DFT results

With DFT (PBEsol), we obtain for a kink in the A step (close-packed, with a square microfacet) on the (111) surface of Rh (space group Fm-3m) (unreconstructed, from the vicinal (15 13 23) surface with kinks 12.0 Å apart and terraces 8.7 Å wide, for the Rh atom with 6 neighbours within 3.20 Å) a displacement u_⊥ from the bulk lattice site (normal to the vicinal plane, positive outwards) of -0.15 Å, an average change from bulk in the lengths of bonds to neighboring atoms of -2.8 % and a centroid of the occupied d-projected DOS with respect to E_F of -2.21 eV. With r2SCAN meta-GGA, we obtain for the (0001) face of Ti2AlC (titanium aluminum carbide) (space group P6_3/mmc, no. 194) (MAX-phase structure, 27.4 Å slab, relaxed in the 1×1 cell, cut between atomic planes 2.28 Å apart, with Ti outermost on one side and Al on the other, on the side cut with Al outermost, for the Ti atom 2.22 Å below the outermost atom) (remark: r2SCAN probably overstates the clean faces' magnetism) an out-of-plane displacement Δz from the bulk site (positive outward) of 0.00 Å, an in-plane displacement from the bulk position of 0.00 Å, a q_Bader of 1.40 e, a closest Ti-C contact of 2.112 Å and an atomic magnetic moment of 0.00 μB.